Simulation summary

1. ScZrCN [P4/mmm]: r²SCAN bulk resistivity at room temperature 16.0 μΩ cm
2. ThCr2Si2-type YIr2Si2: GGA-PBEsol bulk resistivity at room temperature 17.5 μΩ cm
3. Ba2AuH4 [I4/mmm]: r²SCAN bulk resistivity at room temperature 26.8 μΩ cm
4. SrPd5 [P6/mmm]: r²SCAN bulk resistivity at room temperature 20.6 μΩ cm